Relaxed structures from a DFT study of Au on Al's site at the Sb core of the 30° Shockley partial in AlSb (F-43m)

They can include metastable forms and reference structures, such as a clean host or a free molecule. Learned potentials proposed many of the starting structures, and made any amorphous part.

The defect in the dipole's cell (Al287AuSb288, charge -3, net moment 1 μB), relaxed in r2SCAN:
576
Lattice="23.3494 -21.4254 1.0394 22.1577 21.4254 -0.9375 0 0 17.4789" pbc="T T T"
Sb 13.607 10.243 -0.4
Al 16.148 11.126 -0.263
Al 31.298 11.154 -0.326
Sb 18.728 6.681 -0.215
Sb 26.311 6.673 -0.178
Al 21.254 7.563 -0.178
Al 28.826 7.562 -0.237
Sb 21.228 10.236 -0.19
Sb 28.794 10.231 -0.239
Al 23.753 11.124 -0.183
Sb 16.18 13.81 -0.234
Al 18.72 14.697 -0.154
Al 26.274 14.693 -0.173
Al 18.79 4.007 -0.144
Al 26.383 4.001 -0.119
Sb 23.755 13.794 -0.143
Sb 18.788 17.373 -0.061
Sb 26.301 17.353 -0.091
Al 16.579 0.448 0.018
Al 24.006 0.437 0.035
Al 21.33 18.282 -0.03
Sb 14.138 -0.491 0.071
Al 14.128 -3.167 0.274
Al 29.267 -3.116 0.252
Sb 31.91 -7.557 0.421
Sb 34.462 -3.906 0.415
Al 11.692 -6.866 0.484
Al 34.442 -6.612 0.523
Sb 11.708 -4.249 0.49
Sb 9.138 -7.624 0.651
Al 6.642 -3.125 0.759
Al 37.025 -3.064 0.911
Sb 6.71 -0.485 0.975
Al 4.291 0.448 1.039
Sb 44.877 -0.463 1.179
Al 42.389 0.446 1.24
Sb 4.646 3.115 1.345
Sb 37.19 -0.404 1.369
Al 7.237 3.965 1.496
Sb 7.238 6.673 1.503
Al 37.581 4.079 1.619
Sb 37.624 6.739 1.659
Al 9.783 7.542 1.706
Sb 12.428 3.048 1.838
Sb 35.071 3.26 1.811
Al 32.588 7.625 1.806
Sb 32.571 10.281 1.832
Al 12.34 11.173 1.759
Al 14.939 3.989 1.946
Sb 14.908 6.677 1.867
Sb 30.095 6.682 1.94
Sb 17.429 10.245 1.935
Sb 10.399 -0.627 1.989
Al 30.157 4.008 2.005
Sb 22.528 6.675 2.016
Al 17.439 7.564 1.956
Al 25.048 7.564 2.007
Sb 25.018 10.236 1.997
Al 19.961 11.131 1.992
Al 27.537 11.132 1.954
Sb 19.98 13.808 2.033
Sb 27.535 13.798 1.991
Sb 32.738 -0.45 2.119
Sb 20.076 3.116 2.063
Sb 27.652 3.11 2.069
Al 22.594 4.002 2.079
Al 22.51 14.703 2.053
Sb 22.567 17.377 2.145
Al 25.098 18.292 2.123
Sb 25.302 -0.456 2.219
Al 12.802 0.386 2.181
Al 20.245 0.445 2.229
Al 27.81 0.438 2.181
Sb 17.751 -0.45 2.264
Sb 20.402 -18.298 2.4
Al 22.93 -17.398 2.37
Sb 22.998 -14.719 2.448
Al 22.991 -6.689 2.448
Sb 22.928 -4.015 2.373
Al 17.871 -3.123 2.39
Al 25.447 -3.127 2.379
Al 17.978 -13.806 2.508
Al 25.533 -13.833 2.465
Sb 25.55 -11.15 2.487
Sb 17.98 -11.136 2.532
Al 28.083 -10.261 2.538
Al 20.498 -10.25 2.485
Sb 20.472 -7.576 2.463
Sb 28.071 -7.58 2.502
Al 15.42 -6.702 2.536
Sb 15.376 -4.033 2.475
Sb 30.562 -4.008 2.48
Al 33.088 -3.075 2.532
Al 30.604 -6.687 2.582
Al 10.413 -3.22 2.583
Al 35.053 0.721 2.619
Sb 33.165 -11.179 2.688
Al 12.942 -10.291 2.668
Sb 12.928 -7.638 2.694
Sb 35.714 -7.552 2.739
Al 7.883 -6.696 2.846
Sb 7.889 -4.046 2.913
Al 38.264 -6.699 2.98
Au 8.176 0.502 3.019
Sb 38.324 -4.02 3.071
Al 40.889 -3.144 3.174
Sb 3.086 -0.455 3.244
Al 0.603 0.447 3.302
Sb 41.142 -0.474 3.406
Al 38.65 0.399 3.508
Sb 8.533 3.088 3.647
Sb 38.803 3.1 3.754
Al 11.047 3.938 3.942
Sb 11.095 6.645 3.913
Al 36.37 7.616 3.863
Al 33.869 4.183 4.006
Sb 33.83 6.821 3.997
Al 13.613 7.572 4.026
Sb 13.621 10.267 3.969
Al 31.312 11.159 4.036
Al 28.833 7.577 4.129
Sb 28.801 10.245 4.128
Al 16.156 11.147 4.108
Sb 16.178 13.83 4.141
Sb 16.253 3.114 4.17
Sb 31.425 3.11 4.176
Al 18.779 3.999 4.229
Al 26.382 4.002 4.248
Sb 18.723 6.677 4.157
Sb 26.32 6.676 4.189
Al 21.25 7.562 4.193
Sb 21.231 10.237 4.179
Al 23.756 11.131 4.186
Sb 23.77 13.804 4.225
Al 18.719 14.705 4.221
Al 26.293 14.71 4.191
Al 31.518 0.415 4.329
Sb 23.872 3.111 4.273
Sb 18.778 17.38 4.322
Sb 26.352 17.377 4.275
Al 21.319 18.285 4.344
Sb 21.532 -0.452 4.414
Sb 29.019 -0.458 4.411
Al 16.424 0.444 4.412
Al 24.033 0.44 4.394
Sb 24.178 -18.296 4.545
Al 21.653 -3.124 4.547
Sb 13.926 -0.47 4.476
Al 19.15 -17.402 4.602
Al 26.733 -17.412 4.567
Sb 26.794 -14.724 4.649
Al 21.741 -13.827 4.64
Sb 24.26 -7.582 4.643
Al 19.205 -6.688 4.648
Sb 19.145 -4.016 4.577
Sb 26.728 -4.021 4.588
Al 14.087 -3.136 4.647
Al 29.253 -3.121 4.63
Sb 19.219 -14.721 4.676
Al 29.339 -13.836 4.718
Sb 21.755 -11.148 4.667
Sb 29.361 -11.145 4.735
Al 24.281 -10.26 4.668
Al 16.721 -10.249 4.727
Sb 16.695 -7.582 4.712
Al 26.787 -6.696 4.673
Sb 14.215 -11.156 4.828
Sb 31.915 -7.556 4.791
Sb 11.591 -4.018 4.846
Sb 34.481 -3.905 4.78
Al 31.901 -10.256 4.85
Al 11.637 -6.69 4.857
Al 34.449 -6.612 4.89
Sb 9.134 -7.606 5.008
Al 6.707 -3.079 5.16
Sb 6.946 -0.432 5.239
Al 35.111 0.72 5.234
Al 37.065 -3.099 5.26
Al 4.466 0.424 5.408
Sb 44.823 -0.459 5.569
Al 42.329 0.446 5.643
Sb 37.422 -0.472 5.719
Sb 4.662 3.117 5.697
Al 7.233 4.017 5.759
Sb 7.247 6.704 5.883
Al 37.607 4.082 5.957
Sb 37.633 6.742 6.024
Sb 35.116 3.236 6.134
Al 9.8 7.545 6.063
Al 12.343 11.176 6.13
Sb 12.405 3.063 6.19
Sb 14.903 6.669 6.237
Al 32.581 7.64 6.207
Sb 32.567 10.295 6.214
Al 14.932 3.979 6.325
Al 30.147 4.014 6.342
Sb 30.089 6.689 6.308
Al 17.434 7.56 6.327
Sb 17.429 10.242 6.302
Al 27.535 11.127 6.325
Sb 20.077 3.115 6.431
Sb 27.643 3.111 6.439
Al 22.594 4 6.448
Sb 22.528 6.674 6.384
Al 25.048 7.562 6.374
Sb 25.017 10.234 6.366
Al 19.962 11.128 6.361
Sb 19.986 13.805 6.399
Sb 27.529 13.792 6.363
Al 22.516 14.703 6.417
Sb 32.957 -0.39 6.472
Sb 22.577 17.377 6.506
Al 25.108 18.295 6.474
Sb 17.748 -0.451 6.589
Sb 25.27 -0.46 6.608
Al 20.244 0.444 6.574
Al 27.767 0.439 6.58
Al 22.922 -17.399 6.737
Sb 22.922 -4.017 6.747
Al 17.862 -3.122 6.748
Al 12.622 0.416 6.65
Sb 20.389 -18.298 6.773
Sb 22.996 -14.718 6.817
Al 25.531 -13.828 6.829
Sb 20.469 -7.575 6.837
Al 22.988 -6.69 6.821
Sb 15.366 -4.029 6.827
Sb 30.588 -3.987 6.844
Al 25.441 -3.13 6.753
Al 17.984 -13.802 6.874
Sb 17.981 -11.132 6.904
Sb 25.553 -11.145 6.856
Al 28.087 -10.254 6.907
Al 20.498 -10.248 6.856
Sb 28.082 -7.571 6.871
Al 15.418 -6.697 6.896
Al 30.617 -6.672 6.949
Al 33.12 -3.04 6.889
Al 12.936 -10.274 7.012
Sb 12.918 -7.618 7.005
Sb 33.169 -11.177 7.061
Sb 35.712 -7.549 7.114
Al 10.384 -3.214 7.124
Al 7.884 -6.734 7.223
Sb 7.881 -4.086 7.306
Al 38.259 -6.694 7.362
Sb 38.306 -4.012 7.47
Al 8.002 0.428 7.531
Al 40.869 -3.133 7.555
Sb 10.406 -0.629 7.605
Sb 3.106 -0.449 7.556
Al 0.623 0.454 7.639
Sb 41.053 -0.456 7.824
Al 38.551 0.474 7.964
Sb 8.459 3.08 7.977
Sb 38.787 3.147 8.136
Al 36.367 7.618 8.225
Al 11.045 3.887 8.316
Al 33.867 4.061 8.347
Sb 11.064 6.605 8.285
Sb 13.609 10.245 8.339
Sb 33.855 6.73 8.352
Al 13.595 7.543 8.394
Al 31.3 11.156 8.411
Sb 16.266 3.107 8.54
Sb 31.39 3.137 8.534
Sb 18.727 6.681 8.526
Al 28.826 7.564 8.502
Sb 21.232 10.24 8.55
Sb 28.795 10.233 8.499
Al 16.149 11.128 8.476
Sb 16.182 13.812 8.506
Al 31.603 0.474 8.614
Sb 23.869 3.108 8.645
Al 18.784 4.005 8.597
Al 26.381 4.001 8.62
Sb 26.311 6.673 8.561
Al 21.254 7.565 8.563
Al 23.758 11.132 8.556
Sb 23.766 13.806 8.596
Al 18.723 14.698 8.585
Al 26.289 14.708 8.562
Sb 26.325 17.379 8.646
Sb 29.097 -0.449 8.743
Sb 18.791 17.374 8.679
Al 21.334 18.282 8.707
Sb 14.037 -0.467 8.812
Sb 21.49 -0.452 8.79
Al 16.507 0.437 8.774
Al 23.996 0.436 8.775
Sb 24.183 -18.291 8.907
Al 26.735 -17.403 8.91
Sb 19.127 -4.013 8.946
Al 21.638 -3.124 8.917
Al 19.151 -17.396 8.978
Sb 19.218 -14.717 9.046
Sb 26.793 -14.717 9.013
Al 21.741 -13.826 9.009
Sb 21.759 -11.147 9.036
Al 24.285 -10.259 9.037
Sb 24.267 -7.58 9.01
Al 19.192 -6.686 9.018
Al 26.794 -6.691 9.04
Sb 26.739 -4.014 8.954
Al 14.102 -3.141 9.015
Al 29.267 -3.116 8.992
Al 29.334 -13.825 9.092
Sb 29.358 -11.138 9.11
Al 16.71 -10.249 9.095
Sb 16.679 -7.579 9.081
Sb 14.195 -11.141 9.191
Al 31.901 -10.256 9.22
Sb 31.911 -7.557 9.163
Al 11.682 -6.807 9.235
Sb 11.668 -4.181 9.235
Sb 34.462 -3.906 9.156
Al 34.443 -6.612 9.264
Sb 9.142 -7.621 9.384
Al 6.682 -3.119 9.518
Al 37.024 -3.064 9.65
Sb 6.759 -0.439 9.735
Al 4.293 0.458 9.793
Sb 44.88 -0.462 9.919
Al 42.39 0.446 9.98
Sb 37.186 -0.404 10.105
Sb 4.616 3.13 10.072
Al 7.196 3.985 10.154
Sb 7.239 6.678 10.248
Al 37.581 4.078 10.355
Sb 37.624 6.738 10.392
Al 9.792 7.532 10.437
Sb 35.071 3.261 10.549
Al 32.59 7.623 10.543
Al 12.34 11.166 10.499
Sb 12.422 3.052 10.566
Sb 14.903 6.671 10.605
Sb 32.573 10.278 10.568
Al 14.943 3.984 10.688
Al 30.157 4.007 10.743
Sb 30.096 6.682 10.678
Al 17.436 7.561 10.696
Al 25.045 7.561 10.746
Sb 17.427 10.242 10.674
Sb 25.015 10.232 10.737
Al 19.96 11.129 10.732
Al 27.534 11.124 10.693
Sb 27.527 13.79 10.731
Sb 20.072 3.113 10.803
Sb 27.652 3.11 10.807
Al 22.591 3.999 10.818
Sb 22.525 6.672 10.756
Sb 19.98 13.807 10.772
Al 22.512 14.702 10.791
Sb 10.357 -0.653 10.906
Sb 32.737 -0.451 10.858
Al 27.811 0.438 10.917
Sb 22.567 17.377 10.884
Al 25.099 18.287 10.859
Sb 17.721 -0.45 11.007
Sb 25.303 -0.457 10.952
Al 12.741 0.405 10.982
Al 20.223 0.442 10.969
Sb 20.403 -18.298 11.14
Al 22.93 -17.397 11.105
Sb 22.928 -4.016 11.108
Al 17.86 -3.122 11.13
Al 25.446 -3.127 11.116
Sb 22.997 -14.718 11.187
Al 17.978 -13.806 11.244
Al 25.53 -13.832 11.2
Sb 25.549 -11.15 11.227
Al 20.498 -10.25 11.221
Sb 20.472 -7.577 11.198
Sb 28.07 -7.578 11.244
Al 22.991 -6.69 11.185
Sb 15.361 -4.023 11.21
Sb 30.562 -4.009 11.219
Sb 17.98 -11.136 11.267
Al 28.081 -10.257 11.281
Al 15.416 -6.694 11.275
Al 30.604 -6.688 11.322
Al 33.088 -3.075 11.271
Sb 33.164 -11.187 11.43
Al 12.94 -10.28 11.404
Sb 12.921 -7.624 11.431
Al 10.395 -3.229 11.4
Al 35.051 0.722 11.357
Sb 35.713 -7.557 11.48
Al 7.883 -6.742 11.586
Al 38.262 -6.703 11.719
Sb 7.89 -4.09 11.661
Sb 38.321 -4.022 11.81
Al 40.885 -3.145 11.911
Al 8.166 0.428 11.887
Sb 3.08 -0.457 11.986
Al 0.591 0.45 12.045
Sb 41.133 -0.475 12.141
Al 38.643 0.399 12.244
Sb 8.482 3.081 12.351
Sb 38.802 3.1 12.491
Al 36.371 7.61 12.596
Al 11.063 3.889 12.688
Al 33.869 4.182 12.745
Sb 11.068 6.605 12.658
Sb 33.83 6.82 12.736
Sb 13.608 10.243 12.71
Al 13.598 7.541 12.767
Al 16.145 11.132 12.848
Al 31.315 11.14 12.775
Sb 16.25 3.103 12.912
Sb 31.425 3.11 12.915
Sb 18.72 6.672 12.897
Sb 26.319 6.673 12.928
Al 21.248 7.559 12.933
Al 28.833 7.572 12.868
Sb 21.229 10.235 12.918
Sb 28.8 10.24 12.867
Al 23.755 11.129 12.926
Sb 16.171 13.818 12.879
Al 26.293 14.702 12.934
Sb 23.873 3.11 13.011
Al 18.778 3.994 12.97
Al 26.383 4 12.986
Sb 23.768 13.803 12.965
Al 18.712 14.698 12.959
Sb 26.337 17.375 13.02
Sb 21.539 -0.455 13.14
Sb 29.019 -0.458 13.148
Al 24.038 0.439 13.127
Al 31.518 0.415 13.067
Sb 18.77 17.374 13.059
Al 21.31 18.28 13.081
Al 16.41 0.433 13.175
Sb 24.17 -18.294 13.287
Al 19.149 -17.402 13.34
Al 26.72 -17.403 13.308
Sb 19.147 -4.02 13.31
Sb 26.727 -4.018 13.326
Al 21.654 -3.126 13.283
Sb 13.897 -0.473 13.264
Sb 19.217 -14.721 13.413
Sb 26.786 -14.719 13.39
Al 21.738 -13.827 13.378
Sb 21.753 -11.148 13.405
Al 24.279 -10.26 13.407
Sb 16.698 -7.585 13.443
Sb 24.259 -7.582 13.381
Al 19.208 -6.691 13.384
Al 26.785 -6.692 13.412
Al 14.089 -3.142 13.398
Al 29.253 -3.12 13.369
Al 29.332 -13.84 13.464
Sb 29.359 -11.148 13.476
Al 16.722 -10.252 13.462
Sb 31.914 -7.56 13.531
Sb 34.48 -3.907 13.52
Sb 14.218 -11.163 13.556
Al 31.901 -10.261 13.591
Al 11.644 -6.712 13.617
Al 34.448 -6.615 13.629
Sb 11.599 -4.039 13.63
Sb 9.141 -7.628 13.749
Al 6.711 -3.155 13.89
Al 37.063 -3.099 13.999
Al 35.11 0.721 13.972
Sb 6.908 -0.48 14.054
Al 4.408 0.438 14.162
Sb 44.802 -0.462 14.3
Al 42.312 0.448 14.377
Sb 4.638 3.119 14.446
Sb 37.42 -0.473 14.457
Al 7.208 3.984 14.544
Sb 7.244 6.677 14.617
Al 37.607 4.081 14.695
Sb 37.632 6.74 14.761
Al 9.794 7.532 14.812
Sb 35.115 3.236 14.874
Al 32.581 7.634 14.949
Al 12.339 11.168 14.87
Sb 12.389 3.034 14.959
Sb 14.892 6.654 14.981
Sb 30.089 6.686 15.048
Sb 17.422 10.233 15.041
Sb 32.568 10.287 14.957
Al 14.928 3.962 15.066
Al 30.147 4.012 15.081
Sb 22.528 6.673 15.123
Al 17.427 7.55 15.067
Al 25.048 7.559 15.112
Sb 25.014 10.229 15.106
Al 19.956 11.121 15.1
Al 27.533 11.118 15.064
Sb 19.979 13.798 15.137
Sb 27.522 13.781 15.107
Sb 32.955 -0.39 15.211
Sb 20.081 3.114 15.17
Sb 27.643 3.11 15.178
Al 22.598 4 15.186
Al 22.508 14.697 15.158
Sb 22.562 17.371 15.244
Al 25.09 18.286 15.224
Sb 17.787 -0.46 15.314
Sb 25.272 -0.459 15.344
Al 20.272 0.444 15.305
Al 27.769 0.438 15.318
Sb 20.386 -18.298 15.514
Al 22.918 -17.397 15.483
Sb 22.924 -4.018 15.484
Al 17.877 -3.131 15.487
Al 25.441 -3.129 15.491
Al 12.643 0.395 15.493
Sb 22.991 -14.717 15.557
Al 17.983 -13.803 15.612
Al 25.525 -13.827 15.576
Sb 17.981 -11.134 15.642
Sb 25.55 -11.145 15.596
Al 28.084 -10.252 15.646
Al 20.498 -10.249 15.595
Sb 20.47 -7.577 15.575
Sb 28.079 -7.569 15.609
Al 15.43 -6.712 15.633
Al 22.988 -6.691 15.56
Sb 15.383 -4.044 15.562
Sb 30.587 -3.987 15.583
Al 33.119 -3.04 15.628
Al 12.944 -10.304 15.747
Sb 12.938 -7.656 15.741
Al 30.616 -6.672 15.688
Sb 33.164 -11.188 15.8
Sb 35.709 -7.556 15.853
Al 10.383 -3.276 15.913
Al 7.882 -6.764 15.958
Al 38.256 -6.698 16.101
Sb 7.872 -4.12 16.053
Sb 38.303 -4.016 16.208
Al 40.866 -3.135 16.294
Sb 3.069 -0.458 16.297
Al 7.976 0.432 16.351
Al 0.595 0.455 16.365
Sb 10.38 -0.675 16.532
Sb 41.049 -0.457 16.563
Al 38.548 0.474 16.704
Sb 8.455 3.073 16.748
Sb 38.785 3.149 16.877
Sb 11.059 6.605 17.034
Al 36.369 7.61 16.967
Al 11.043 3.889 17.084
Al 33.867 4.059 17.089
Sb 33.855 6.728 17.095
Al 13.591 7.542 17.139
Sb 16.272 3.11 17.28
Sb 31.389 3.136 17.274
Al 31.602 0.474 17.355
Sb 23.871 3.109 17.385
Sb 21.503 -0.453 17.528
Sb 29.095 -0.449 17.484
Sb 24.18 -18.293 17.65
Al 19.149 -17.395 17.719
Al 26.737 -17.408 17.689
Sb 19.137 -4.017 17.687
Sb 26.738 -4.013 17.693
Al 21.645 -3.125 17.656
Sb 19.216 -14.716 17.787
Sb 26.791 -14.721 17.754
Al 21.74 -13.826 17.752
Al 29.334 -13.834 17.836
Sb 21.757 -11.146 17.777
Sb 29.358 -11.143 17.84
Al 16.712 -10.256 17.836
Al 24.283 -10.258 17.778
Sb 16.686 -7.586 17.822
Sb 24.265 -7.579 17.751
Al 19.198 -6.69 17.758
Al 26.793 -6.69 17.779
Sb 14.199 -11.152 17.934
Al 31.898 -10.256 17.959
